Simulation summary

clean α-quartz SiO₂(0001) terminated with Si–O–Si bridges, reaction H2 → H* + H* (dissociative adsorption), cell area 1.44 nm²
functional: transition-state theory on HSE06-D3(BJ)//r²SCAN+rVV10
remark: r2SCAN+rVV10 missed its lab check on barriers; another bond may react more easily; may be largely strain
log10(r/s⁻¹) per free site from the gas at 1 Torr and 100 °C: -40.2
log10(r/s⁻¹) per free site from the gas at 1 Torr and 200 °C: -30.9
log10(r/s⁻¹) per free site from the gas at 1 Torr and 300 °C: -24.8
log10(r/s⁻¹) per free site from the gas at 1 Torr and 400 °C: -20.5